{"compound": "LaPd2SbAs", "space_group": "P4/nmm", "method": "PET-OMat-S (machine-learned potential)", "G_Hill [GPa]": 19.90, "aggregate Young's modulus Y (VRH) [GPa]": 55.93, "C11 [GPa]": 130.1, "C12 [GPa]": 77.72, "C13 [GPa]": 82.56, "C33 [GPa]": 143.3}
{"compound": "BaAu2Ga2", "space_group": "P4/nmm", "method": "MACE-MPA-0 (machine-learned potential)", "G_Hill [GPa]": 20.84, "aggregate Young's modulus Y (VRH) [GPa]": 55.56, "C11 [GPa]": 93.45, "C12 [GPa]": 25.97, "C13 [GPa]": 46.27, "C33 [GPa]": 74.97}
{"compound": "tetragonal FeIr2Co", "space_group": "P4/mmm", "method": "SevenNet-0 (machine-learned potential)", "G_Hill [GPa]": 80.76, "aggregate Young's modulus Y (VRH) [GPa]": 221.5, "C11 [GPa]": 356.8, "C12 [GPa]": 264.0, "C13 [GPa]": 250.8, "C33 [GPa]": 346.2}
{"compound": "FePtCo2Pd8", "space_group": "Pm", "method": "MACE-MPA-0 (machine-learned potential)", "G_Hill [GPa]": 63.31, "aggregate Young's modulus Y (VRH) [GPa]": 169.2, "highest Γ-point phonon frequency of the simulation cell [cm^-1]": 215.6, "Poisson's ratio (Voigt–Reuss–Hill average)": 0.337, "longitudinal wave velocity of the polycrystalline aggregate [km/s]": 4.712, "polycrystalline shear wave velocity [km/s]": 2.339}
{"compound": "tetragonal Cu2AuGaS4", "space_group": "I-42m", "method": "MACE-MPA-0 (machine-learned potential)", "G_Hill [GPa]": 19.75, "aggregate Young's modulus Y (VRH) [GPa]": 54.39, "C11 [GPa]": 88.52, "C12 [GPa]": 67.58, "C13 [GPa]": 66.45, "C33 [GPa]": 86.58}
{"compound": "monoclinic LiTlBr2Cl2", "space_group": "Cm", "system": "1/1 SL", "method": "PET-OMat-S+D3(BJ) (machine-learned potential)", "G_Hill [GPa]": 8.69, "aggregate Young's modulus Y (VRH) [GPa]": 22.28, "highest Γ-point phonon frequency of the simulation cell [cm^-1]": 279.3, "Poisson's ratio (Voigt–Reuss–Hill average)": 0.283}
{"compound": "Cd2Mg4S2Te3Se", "space_group": "Cm", "method": "PET-OMAD-S (machine-learned potential)", "G_Hill [GPa]": 13.48, "aggregate Young's modulus Y (VRH) [GPa]": 36.62, "highest Γ-point phonon frequency of the simulation cell [cm^-1]": 348.8, "Poisson's ratio (Voigt–Reuss–Hill average)": 0.359, "longitudinal wave velocity of the polycrystalline aggregate [km/s]": 3.867, "polycrystalline shear wave velocity [km/s]": 1.815}
{"compound": "rhombohedral Sc4CoZnAl2", "space_group": "R-3m", "method": "SevenNet-0 (machine-learned potential)", "G_Hill [GPa]": 20.04, "aggregate Young's modulus Y (VRH) [GPa]": 55.10, "C11 [GPa]": 102.4, "C12 [GPa]": 58.89, "C13 [GPa]": 55.42, "C33 [GPa]": 116.6}
{"compound": "tetragonal MoPd2", "space_group": "I4/mmm", "method": "SevenNet-l3i5 (machine-learned potential)", "G_Hill [GPa]": 50.07, "aggregate Young's modulus Y (VRH) [GPa]": 137.4, "C11 [GPa]": 298.2, "C12 [GPa]": 97.99, "C13 [GPa]": 148.0, "C33 [GPa]": 233.3}
{"compound": "triclinic RbHSO3", "space_group": "P-1", "method": "MACE-MPA-0+D3(BJ) (machine-learned potential)", "G_Hill [GPa]": 12.43, "aggregate Young's modulus Y (VRH) [GPa]": 31.44, "highest Γ-point phonon frequency of the simulation cell [cm^-1]": 2977, "Poisson's ratio (Voigt–Reuss–Hill average)": 0.264, "longitudinal wave velocity of the polycrystalline aggregate [km/s]": 3.595, "polycrystalline shear wave velocity [km/s]": 2.035}
{"compound": "Ti2AlInN", "space_group": "P2/c", "system": "2 + 2 superlattice", "method": "PET-OMat-S (machine-learned potential)", "G_Hill [GPa]": 35.82, "aggregate Young's modulus Y (VRH) [GPa]": 96.38, "Poisson's ratio (Voigt–Reuss–Hill average)": 0.345, "longitudinal wave velocity of the polycrystalline aggregate [km/s]": 5.319, "polycrystalline shear wave velocity [km/s]": 2.586, "Debye temperature derived from elastic moduli [K]": 346.2}
{"compound": "trigonal KNaCd2Bi2", "space_group": "P-3m1", "method": "PET-OMAD-S (machine-learned potential)", "G_Hill [GPa]": 10.37, "aggregate Young's modulus Y (VRH) [GPa]": 26.53, "C11 [GPa]": 51.92, "C12 [GPa]": 19.82, "C13 [GPa]": 10.33, "C33 [GPa]": 19.84}
{"compound": "BaCuAs", "space_group": "Cmcm", "method": "PET-MAD-S 1.6 (machine-learned potential)", "G_Hill [GPa]": 20.22, "aggregate Young's modulus Y (VRH) [GPa]": 52.35, "Poisson's ratio (Voigt–Reuss–Hill average)": 0.295, "longitudinal wave velocity of the polycrystalline aggregate [km/s]": 3.645, "polycrystalline shear wave velocity [km/s]": 1.966, "Debye temperature derived from elastic moduli [K]": 212.2}
{"compound": "orthorhombic TiRhCu2Ni2", "space_group": "Imm2", "system": "1/1 SL", "method": "PET-OMat-S (machine-learned potential)", "G_Hill [GPa]": 78.97, "aggregate Young's modulus Y (VRH) [GPa]": 207.3, "highest Γ-point phonon frequency of the simulation cell [cm^-1]": 411.3, "Poisson's ratio (Voigt–Reuss–Hill average)": 0.313, "longitudinal wave velocity of the polycrystalline aggregate [km/s]": 5.737, "polycrystalline shear wave velocity [km/s]": 2.994}
{"compound": "tetragonal ScCu2Ag2Sn", "space_group": "P-4m2", "system": "2/2 SL", "method": "PET-OMat-S (machine-learned potential)", "remark": "doubtful: it relaxed to a cell whose proportions differ from the given one's by over 8%", "G_Hill [GPa]": 13.90, "aggregate Young's modulus Y (VRH) [GPa]": 39.65, "Poisson's ratio (Voigt–Reuss–Hill average)": 0.426, "longitudinal wave velocity of the polycrystalline aggregate [km/s]": 3.676, "polycrystalline shear wave velocity [km/s]": 1.321, "Debye temperature derived from elastic moduli [K]": 171.8}
{"compound": "Ti4ZnRh", "space_group": "P4/nmm", "system": "2 + 2 superlattice", "method": "PET-MAD-S 1.6 (machine-learned potential)", "G_Hill [GPa]": 59.45, "aggregate Young's modulus Y (VRH) [GPa]": 153.8, "Poisson's ratio (Voigt–Reuss–Hill average)": 0.293, "longitudinal wave velocity of the polycrystalline aggregate [km/s]": 5.659, "polycrystalline shear wave velocity [km/s]": 3.061, "Debye temperature derived from elastic moduli [K]": 406.2}